First-principles data

Calculations on a Ga atom (bonded to 4 O; 3.97 Å from the defect) at interstitial H (charge -1; as H on metal; nearest metals Zn at 1.7 Å, Zn at 1.7 Å, Ga at 3.3 Å, Zn at 3.5 Å and In at 3.7 Å) in underdense amorphous InGaZnO$_4$ of density 5.53 g/cm³ with r2SCAN (remark: such values missed their lab check; a learned potential made the glass; usually not the lowest form at this charge) yield a C_Q(⁷¹Ga) of -15.1 MHz and a quadrupole asymmetry parameter η of 0.25.